First-principles data

When Ga on Al's site at the intrinsic stacking fault on (111) in AlN (F-43m, #216) (charge state 0, relative to its bulk site) is calculated with r2SCAN (VASP) (remark: not checked against measurements), the segregation energy in a hexagonally stacked layer 0.3 Å from the fault centre towards the cation face is 0.068 eV, the site energy E_site in hexagonal (ABA) stacking at a distance of 2.2 Å from the central plane of the fault in the anion-face direction is 0.021 eV, the site energy at 2.8 Å from the fault center toward the cation face (cubic stacking) is 0.049 eV, the site energy at 4.7 Å from the fault center toward the anion face (cubic stacking) is 0.001 eV and the site energy at 12.3 Å from the fault center toward the anion face (cubic stacking) is 0.000 eV.